Crystal	Symmetry	System	Method	Remark	E_sol relative to the pure solute element [eV]
N1 Ta2	P-31m	dilute Bi dopant	r²SCAN	it replaces Ta; with a chemical potential of -0.39 eV for the replaced atom	5.23
χ-WCo3	-	dilute Te dopant	r²SCAN	it replaces W; with a chemical potential of 0.0 eV for the replaced atom	1.70